Computed values

According to PET-MAD (a learned potential), the Cu Σ11(113) grain boundary has a boundary energy γ of 0.34 J m-2 and an excess volume per unit grain boundary area of 0.152 angstrom.

At the the mean of r²SCAN and BEEF-vdW level, oxygen on Co(0001) at +2.4% strain shows an Ead of O at 1/4 ML coverage of -2.70 eV and an energy cost of switching the first and second atomic layers with O on the surface of 0.00 eV atom⁻¹.